B2GP-PLYP-D3(BJ)//ωB97X-D3(BJ) gives the CHF2CF2 + H channel of gas-phase CHF2CHF2 dissociation (parent molecule: 1,1,2,2-tetrafluoroethane) (remark: not checked against measurements) a dissociation energy at 0 K of 4.30 eV.
r²SCAN-D4//ωB97X-D3(BJ) predicts that the MoHCl2 + Cl channel of gas-phase MoHCl3 dissociation (remark: not checked against measurements) has a dissociation energy at 0 K of 4.06 eV.
PBE0-D3(BJ)//ωB97X-D3(BJ) predicts that the gas-phase dissociation Fe(CO)4(CNMe) → Fe(CO)4 + CNMe (CNMe: methyl isocyanide) (remark: not checked against measurements; the double hybrid and the other functionals disagree; a ground state's spin is unsure) has a dissociation energy at 0 K of 1.80 eV.
CCSD(T)//ωB97X-D3(BJ) predicts that the gas-phase dissociation BMe2I → BMeI + CH3 (remark: not checked against measurements) has a dissociation energy at 0 K of 4.39 eV.
B2GP-PLYP-D3(BJ)//ωB97X-D3(BJ) predicts that the Co(CO) + F channel of gas-phase CoF(CO) dissociation (remark: not checked against measurements) has a dissociation energy at 0 K of 5.80 eV.
r²SCAN-D4//ωB97X-D3(BJ) predicts that the gas-phase dissociation MoO2Cl2(OMe2) → MoO2Cl2 + Me2O (remark: not checked against measurements) has a dissociation energy at 0 K of 0.44 eV.
PBE0-D3(BJ)//ωB97X-D3(BJ) gives vapor-phase Te(NH2)2 splitting into neutral Te(NH2) and NH2 fragments (remark: not checked against measurements) a dissociation energy at 0 K of 2.25 eV.
PBE0-D3(BJ)//ωB97X-D3(BJ) gives the gas-phase dissociation AsH2(OiPr) → AsH2 + OiPr (remark: not checked against measurements) a dissociation energy at 0 K of 2.71 eV.
PBE0-D3(BJ)//ωB97X-D3(BJ) gives the gas-phase dissociation Ru(CO)(NH3) → Ru(CO) + NH3 (remark: not checked against measurements) a dissociation energy at 0 K of 1.22 eV.
CCSD(T)//ωB97X-D3(BJ) predicts that the gas-phase dissociation MoMeF → MoMe + F (remark: not checked against measurements) has a dissociation energy at 0 K of 5.15 eV.
PBE0-D3(BJ)//ωB97X-D3(BJ) gives the gas-phase dissociation Cu(NEt2) → Cu + NEt2 (remark: not checked against measurements) a dissociation energy at 0 K of 1.80 eV.
r²SCAN-D4//ωB97X-D3(BJ) gives the CF + F channel of gas-phase CF2 dissociation (remark: not checked against measurements) a dissociation energy at 0 K of 5.28 eV.
r²SCAN-D4//ωB97X-D3(BJ) gives the gas-phase dissociation ZnMe(OMe) → Zn(OMe) + CH3 (remark: not checked against measurements) a dissociation energy at 0 K of 2.99 eV.
CCSD(T)//ωB97X-D3(BJ) predicts that the gas-phase dissociation MoBr4 → MoBr3 + Br (remark: not checked against measurements) has a dissociation energy at 0 K of 2.81 eV.
r²SCAN-D4//ωB97X-D3(BJ) predicts that the gas-phase dissociation RuCpMe → RuCp + CH3 (remark: not checked against measurements) has a dissociation energy at 0 K of 2.90 eV.
CCSD(T)//ωB97X-D3(BJ) gives the gas-phase dissociation GeCl(OMe) → GeCl + OCH3 (remark: not checked against measurements) a dissociation energy at 0 K of 4.00 eV.
ωB97M-V//ωB97X-D3(BJ) gives the gas-phase dissociation AlMe2(NH2) → AlMe2 + NH2 (remark: not checked against measurements) a dissociation energy at 0 K of 4.77 eV.
ωB97M-V//ωB97X-D3(BJ) predicts that the gas-phase dissociation SiMe2(OtBu) → SiMe2 + OtBu (remark: not checked against measurements) has a dissociation energy at 0 K of 3.66 eV.
PBE0-D3(BJ)//ωB97X-D3(BJ) gives the gas-phase dissociation GaEtCl → GaCl + C2H5 (remark: not checked against measurements) a dissociation energy at 0 K of 0.72 eV.
B2GP-PLYP-D3(BJ)//ωB97X-D3(BJ) predicts that the gas-phase dissociation InMe3(PMe3) → InMe2(PMe3) + CH3 (remark: not checked against measurements) has a dissociation energy at 0 K of 2.75 eV.
CCSD(T)//ωB97X-D3(BJ) gives vapor-phase Zr(OH)2 splitting into neutral Zr(OH) and OH fragments (remark: not checked against measurements; a ground state's spin is unsure) a dissociation energy at 0 K of 5.32 eV.
ωB97M-V//ωB97X-D3(BJ) predicts that the CFCl2 + F channel of gas-phase CF2Cl2 dissociation (remark: not checked against measurements) has a dissociation energy at 0 K of 4.94 eV.
ωB97M-V//ωB97X-D3(BJ) gives the gas-phase dissociation Co(CO)2(NO)(NCMe) → Co(CO)2(NO) + MeCN (NCMe: acetonitrile) (remark: not checked against measurements; spin-contaminated) a dissociation energy at 0 K of 0.88 eV.
ωB97M-V//ωB97X-D3(BJ) gives the MoF4 + Cl channel of gas-phase MoF4Cl dissociation (remark: not checked against measurements) a dissociation energy at 0 K of 2.56 eV.